DFT results

crystal	system	theory	remark	result
HfO<sub>2</sub> (amorphous, 6.7 surface OH per nm²)	Cl atom (bonded to Si; accepting 2 H bonds from O) of intact adsorbed SiH3Cl, 0.84 nm⁻² coverage	PBEsol ΔSCF on r2SCAN+rVV10 geometries	not checked against measurements; one small patch, and a learned potential made the glass; at best metastable, as a reacted form is lower	Cl 2p3/2 XPS chemical shift referenced to the Cl atom bonded to Si in the free SiH<sub>3</sub>Cl molecule -3.49 eV
the aqueous oxidation of the Ga-As bond of Ga(OH)2(H2O)-AsH2 (a cluster model of GaAs) by Br2	3 further explicit waters, etchant at 1 mol/L, multistep oxidation	ωB97M-V/SMD//B3LYP-D4	this method missed its lab check; includes the metal's uptake of water; the metal may hold too few waters	first-intermediate Gibbs energy relative to separated reactants, bond unbroken and no new group apart from water on the metal after oxidant splitting at 25 °C -142.7 kJ/mol
HCOOH* to HCO* + OH* conversion on a chd-precovered Ru(0001) surface (1.3 chd per nm²)	1.59 nm² cell, chd: 1,3-cyclohexadiene	rev-vdW-DF2	not checked against measurements; an adsorbed state may be short-lived; the search may have missed a lower arrangement of the layer	ΔE<sub>rxn</sub> (species adsorbed separately) -0.57 eV
outward oxygen transport at the WSi<sub>2</sub>(112) surface (tetragonal phase, Si termination)	1.2 O/nm², most stable site at 2.15–4.3 Å depth → most stable site at depth ≤ 2.15 Å	BEEF-vdW on rescaled rev-vdW-DF2 geometries	not checked against measurements; not the effective barrier, as the route passes a lower minimum that would trap the atom	energy of the saddle point relative to the starting site, without zero-point energy 0.29 eV